{"compound": "Au (gold)", "space_group": "No. 225", "method": "PBEsol", "density of states within about 0.2 eV of the Fermi level [states/eV per atom]": 0.296, "mean Fermi velocity [10⁵ m/s]": 13.10}